[PBE] Cd3ZnO4 (P1) (remark: doubtful: the cells may differ in a second way, such as a distortion that only some of them made, so their differences needn't come from the stated change): average volume per atom = 13 Å³ per atom
[vdW-DF-cx] rhombohedral BaTiO3 (R3m), -1.2% biaxial strain in the (0001) plane: hole conductivity effective mass (directional harmonic mean) = 1.124 m0, E_strain = 4.063 meV/atom, ⟨σ∥⟩ (tension positive) = -4.475 GPa